## substitutional Hf_Zr defect at the (110) 180° domain wall of Pca2_1 Hf0.5Zr0.5O2, with the tetragonal pattern reversed and the polar layers in register, cations ordered in planes that alternate along c, charge 0, defect at (0, 0.5, 0.5) of the non-polar parent's cell, one defect per 74 Å² of wall
r2SCAN+rVV10 results
distance from Hf to its nearest bonded neighbor at the lowest-energy domain-wall site: 2.02 Å
Q_B(Hf), lowest-energy site at the wall: 2.73 e
shortest hafnium bond in the energetically preferred domain: 2.03 Å
Bader charge of Hf in its preferred domain: 2.73 e

## hafnium substituting for aluminum at the 180-degree domain wall on (10-10) in wurtzite AlN, zigzag IDB*, ε_xx = ε_yy = +4% with z along the polar axis, charge q = +1, 1 defect per 94 Å² of domain wall
r2SCAN+rVV10 results
distance from Hf to its nearest bonded neighbor at the lowest-energy domain-wall site: 2.05 Å
Q_B(Hf), lowest-energy site at the wall: 2.38 e
shortest hafnium bond in the energetically preferred domain: 2.05 Å
Bader charge of Hf in its preferred domain: 2.37 e